Task: estimate the r²SCAN result for a neutral Ta vacancy (site 1 of 2) in Ta4VMoC4 (P-1) (30-atom cell).
Answer: density of states within about 0.4 eV of the Fermi energy 0.391 states/eV per atom

Q: What does BEEF-vdW give for Hf substituting for Ta in TaNi5 (Cmmm) (1 in 6) (remark: doubtful: it includes the strain energy of another functional's geometry)?
A: The substitutional energy is -0.51 eV.

Q: What does MACE-MPA-0 (machine-learned potential) give for rhombohedral K$_4$ZnAsP (No. 160)?
A: The modulus of rigidity (Hill average) is 7.74 GPa, the E$_{Hill}$ is 19.76 GPa, the largest normal-mode wavenumber at the simulation cell's Brillouin-zone center is 380.9 cm^-1, the ν$_{VRH}$ is 0.277, the polycrystalline longitudinal elastic wave velocity v$_l$ is 3.394 km/s and the polycrystalline shear wave velocity is 1.886 km/s.

Q: What does r²SCAN give for neutral antisite As on the Al sublattice in tetragonal ordered In$_{0.75}$Al$_{0.25}$As (No. 121) (40-atom cell, from the pure elements) (remark: doubtful)?
A: The E$_f$ is 2.57 eV.

Q: What does PBEsol give for rhombohedral Ta$_3$V$_3$RhNi (No. 146)?
A: The density of states within about 0.4 eV of the Fermi energy is 1.002 states/eV per atom, the modulus of rigidity (Hill average) is 102.0 GPa, the E$_{Hill}$ is 265.8 GPa, the largest normal-mode wavenumber at the simulation cell's Brillouin-zone center is 343.3 cm^-1, the excess enthalpy over a mechanical mixture of Pm$\bar{3}$ V$_6$RhNi and Pm$\bar{3}$ Ta$_6$RhNi is 20.55 meV/atom and the ν$_{VRH}$ is 0.303.

Task: estimate the PET-MAD-S 1.6 (machine-learned potential) result for orthorhombic ordered Mg$_{0.5}$Zn$_{0.5}$Te (No. 31).
Answer: E$_{form}$ -0.83 eV per atom

Task: estimate the SevenNet-l3i5 (machine-learned potential) result for monoclinic Sr$_2$SbAsO$_6$ (No. 12).
Answer: E$_{form}$ -1.97 eV per atom

Task: estimate the HSE06 result for the (010) facet of orthorhombic ordered Hg$_{0.5}$Zn$_{0.5}$S (No. 33) (4.0 Å film).
Answer: calculated band gap 3.11 eV

Q: What does r2SCAN+D3(BJ) give for an atomically thin sheet of orthorhombic InSb$_3$S$_6$ (No. 36) (1 layer)?
A: The valence band maximum below the vacuum level is 6.10 eV.

Task: estimate the r2SCAN+D3(BJ)-ATM result for a substitutional P impurity at the S site in orthorhombic Ti$_3$S (No. 63) (1 in 6).
Answer: density of states within about 0.4 eV of the Fermi energy 0.722 states/eV per atom

Q: What does r2SCAN+SOC give for tetragonal TaNbPd (No. 129)?
A: The density of states within about 0.4 eV of the Fermi energy is 0.740 states/eV per atom.

Task: estimate the PBEsol+SOC result for the (110) surface of LaUAs2 (P4/mmm) (5.9 Å film).
Answer: net spin moment 0.61 Bohr magnetons per atom

Task: estimate the r²SCAN result for a neutral Ru-site vacancy (site 1 of 2) in orthorhombic Ca$_2$Ru$_2$O$_7$ (No. 74) (44-atom cell, from the pure elements) (remark: doubtful).
Answer: E$_f$ 8.69 eV

Q: What does HISS give for the (001) surface of ZrPdSb (Pnma) (4.0 Å film)?
A: The density of states within about 0.2 eV of the Fermi energy is 0.481 states/eV per atom.

Q: What does HSE06 give for orthorhombic ZnIn$_2$Se$_2$S$_2$ (No. 35)?
A: The directionally averaged hole effective mass (harmonic mean) is 0.412 mₑ and the excess enthalpy over a mechanical mixture of P$\bar{4}$2m ZnIn$_2$Se$_4$ and P$\bar{4}$2m ZnIn$_2$S$_4$ is 3.682 meV/atom.

Task: estimate the rev-vdW-DF2 result for triclinic HgTlF$_6$ (No. 2).
Answer: volume 15.8 Å^3/atom